{"compound": "LaY2LuO6", "space_group": "#156", "system": "+4.5% uniaxial strain along [0001], other dimensions held", "method": "PBE", "mean distance to the nearest neighbour [Å]": 2.320, "shortest distance from La to its first shell of neighbours [Å]": 2.299, "longest distance from La to its first shell of neighbours [Å]": 2.698}
{"compound": "Ta3NbCr2N6", "space_group": "#6", "system": "no spin", "method": "PBE", "lattice constant a [Å]": 5.108, "lattice constant b [Å]": 2.842, "lattice constant c [Å]": 8.850, "density [g/cm³]": 10.65, "mean distance to the nearest neighbour [Å]": 2.053}
{"compound": "zinc oxide (ZnO)", "system": "+1.5% shear strain between [11-20] and [0001]", "method": "LDA", "remark": "doubtful", "static permittivity": 9.7, "measured": "unstrained ZnO (P63mc): static permittivity 8.33"}
{"compound": "BaGa2ZrO6", "space_group": "#123", "method": "PBEsol", "volume [Å³/atom]": 11.2}
{"compound": "6H-silicon carbide", "space_group": "#186", "method": "WC", "mean electron mass [m_e]": 0.49, "measured": "electron mass 0.69 m_e (6H)"}
{"compound": "Y2ScBN4", "space_group": "#10", "method": "PBEsol", "remark": "without LO-TO splitting", "top optical phonon [cm-1]": 693}
{"compound": "VTaO4", "space_group": "#36", "method": "PBE", "remark": "not the ground state", "volume [Å³/atom]": 12.2}
{"compound": "K2Ca2AsP", "space_group": "#99", "method": "PBE", "elastic constant C33 [GPa]": 38.44, "elastic constant C44 [GPa]": 5.95, "Poisson's ratio (Hill average)": 0.297, "longitudinal speed of sound in a polycrystal [km/s]": 4.124, "transverse speed of sound in a polycrystal [km/s]": 2.215, "elastic Debye temperature [K]": 229.8}
{"compound": "hafnium silicate (HfSiO4)", "space_group": "#44", "system": "at 7.5 GPa", "method": "HSE06", "theoretical band gap [eV]": 6.17, "measured": "HfSiO4 (amorphous) at ambient pressure: band gap 6.0 eV"}
{"compound": "WCo2", "space_group": "#227", "method": "PBEsol", "volume [Å³/atom]": 11.6}
{"compound": "cerussite (PbCO3)", "space_group": "Pnma", "method": "HSE06@PBE", "theoretical smallest direct gap [eV]": 4.657, "measured": "band gap 4.4 eV"}
{"compound": "Ba2ZrPbO6", "space_group": "P4/mmm", "method": "PBEsol", "density [g/cm³]": 7.359, "mean distance to the nearest neighbour [Å]": 2.271, "lattice constant a [Å]": 4.234, "lattice constant c [Å]": 8.424, "mean distance from the Zr site to its 4 nearest neighbours [Å]": 2.087}
{"compound": "Zr3Fe4Sb2", "space_group": "#189", "system": "+1.5% uniaxial strain along [11-20]", "method": "SCAN", "theoretical band gap [eV]": 0.00}
{"compound": "SiO2", "space_group": "P6222", "system": "+3% uniaxial strain along [0001], other dimensions held", "method": "PBEsol", "theoretical band gap [eV]": 5.27, "measured": "unstrained SiO2 (hexagonal, P3121): band gap 8.9 eV (direct)"}
{"compound": "ZrSnO4", "space_group": "#115", "method": "r²SCAN", "remark": "doubtful: it includes the strain energy of another functional's geometry", "energy of formation [eV/atom]": -2.76}
{"compound": "Mg2Cd4SeTe5", "space_group": "#25", "method": "PBEsol", "volume [Å³/atom]": 32.9}